Simulation summary

scalar-relativistic CCSD(T) gives an isolated pair of neutral Sc and Br atoms (lowest electronic state found, head-on collision, by centre-of-mass energy) (remark: not checked against measurements) a r$_{min}$ at 3000 eV of 0.3768 Å.
scalar-relativistic LDA predicts that a two-atom system of uncharged C and Re in free space (lowest-lying state found, central collision (b = 0), energy in the centre-of-mass frame) (remark: not checked against measurements; lacks spin-orbit coupling, which matters here) has a r$_{min}$ at 1 eV of 1.270 Å, a r$_{min}$ at 3 eV of 1.240 Å, a r$_{min}$ at 10 eV of 1.160 Å, a r$_{min}$ at 30 eV of 1.028 Å and a r$_{min}$ at 100 eV of 0.833 Å.
scalar-relativistic r2SCAN gives an isolated pair of neutral O and Fe atoms (lowest electronic state found, head-on collision, by centre-of-mass energy) (remark: not checked against measurements) a r$_{min}$ at 1 eV of 1.218 Å, a r$_{min}$ at 3 eV of 1.179 Å, a r$_{min}$ at 10 eV of 1.082 Å, a r$_{min}$ at 30 eV of 0.924 Å, a r$_{min}$ at 100 eV of 0.719 Å and a r$_{min}$ at 300 eV of 0.548 Å.
scalar-relativistic r2SCAN predicts that a two-atom system of uncharged Mg and Kr in free space (lowest-lying state found, central collision (b = 0), energy in the centre-of-mass frame) (remark: not checked against measurements) has a r$_{min}$ at 1 eV of 2.439 Å, a r$_{min}$ at 3 eV of 2.016 Å, a r$_{min}$ at 10 eV of 1.635 Å, a r$_{min}$ at 30 eV of 1.317 Å, a r$_{min}$ at 100 eV of 0.965 Å and a r$_{min}$ at 300 eV of 0.708 Å.
scalar-relativistic ωB97M-V predicts that a two-atom system of uncharged Os and Pb in free space (lowest-lying state found, central collision (b = 0), energy in the centre-of-mass frame) (remark: not checked against measurements; lacks spin-orbit coupling, which matters here) has a r$_{min}$ at 1 eV of 2.050 Å, a r$_{min}$ at 3 eV of 1.968 Å, a r$_{min}$ at 10 eV of 1.803 Å, a r$_{min}$ at 30 eV of 1.580 Å and a r$_{min}$ at 100 eV of 1.297 Å.
scalar-relativistic Hartree-Fock predicts that an isolated pair of neutral Ru and Pd atoms (lowest electronic state found, head-on collision, by centre-of-mass energy) (remark: not checked against measurements) has a r$_{min}$ at 1 eV of 2.138 Å, a r$_{min}$ at 3 eV of 1.940 Å, a r$_{min}$ at 10 eV of 1.689 Å, a r$_{min}$ at 30 eV of 1.423 Å, a r$_{min}$ at 100 eV of 1.144 Å and a r$_{min}$ at 300 eV of 0.917 Å.
scalar-relativistic Hartree-Fock gives a two-atom system of uncharged Ge and Lu in free space (lowest-lying state found, central collision (b = 0), energy in the centre-of-mass frame) (remark: not checked against measurements) a r$_{min}$ at 1 eV of 2.122 Å, a r$_{min}$ at 3 eV of 1.983 Å, a r$_{min}$ at 10 eV of 1.691 Å, a r$_{min}$ at 30 eV of 1.416 Å, a r$_{min}$ at 100 eV of 1.130 Å and a r$_{min}$ at 300 eV of 0.886 Å.
scalar-relativistic PBE0 predicts that a two-atom system of uncharged As and La in free space (lowest-lying state found, central collision (b = 0), energy in the centre-of-mass frame) (remark: not checked against measurements) has a r$_{min}$ at 1000 eV of 0.675 Å and a r$_{min}$ at 3000 eV of 0.4761 Å.
scalar-relativistic MP2 gives a two-atom system of uncharged Li and S in free space (lowest-lying state found, central collision (b = 0), energy in the centre-of-mass frame) (remark: not checked against measurements) a r$_{min}$ at 3000 eV of 0.1157 Å.
scalar-relativistic r2SCAN gives a two-atom system of uncharged Pd and Bi in free space (lowest-lying state found, central collision (b = 0), energy in the centre-of-mass frame) (remark: not checked against measurements; lacks spin-orbit coupling, which matters here) a r$_{min}$ at 1 eV of 2.015 Å, a r$_{min}$ at 3 eV of 1.921 Å, a r$_{min}$ at 10 eV of 1.750 Å, a r$_{min}$ at 30 eV of 1.538 Å and a r$_{min}$ at 100 eV of 1.273 Å.
scalar-relativistic ωB97M-V gives a two-atom system of uncharged Se and Y in free space (lowest-lying state found, central collision (b = 0), energy in the centre-of-mass frame) (remark: not checked against measurements) a r$_{min}$ at 1 eV of 1.862 Å, a r$_{min}$ at 3 eV of 1.799 Å, a r$_{min}$ at 10 eV of 1.650 Å, a r$_{min}$ at 30 eV of 1.428 Å, a r$_{min}$ at 100 eV of 1.131 Å and a r$_{min}$ at 300 eV of 0.864 Å.
scalar-relativistic LDA gives a two-atom system of uncharged Cl and Co in free space (lowest-lying state found, central collision (b = 0), energy in the centre-of-mass frame) (remark: not checked against measurements) a r$_{min}$ at 1 eV of 1.476 Å, a r$_{min}$ at 3 eV of 1.422 Å, a r$_{min}$ at 10 eV of 1.297 Å, a r$_{min}$ at 30 eV of 1.115 Å, a r$_{min}$ at 100 eV of 0.876 Å and a r$_{min}$ at 300 eV of 0.684 Å.